formula  system  functional  principal ¹⁴N hyperfine value (smallest in size) [MHz]  principal ¹⁴N hyperfine value (middle in size) [MHz]  principal ¹⁴N hyperfine value (largest in size) [MHz]  core-polarization part of the isotropic ¹⁴N hyperfine coupling [MHz]
wurtzite AlN  N-site O adjacent to Al-site Mg, charge +1, spin 1/2, about Cs symmetry, nucleus: N with 4 Al at 1.89 to 1.90 Å, 2.92 Å from the atom with the most spin, mean of 2 alike  DFT-HSE06  -1.05  -1.08  8.89  -3.21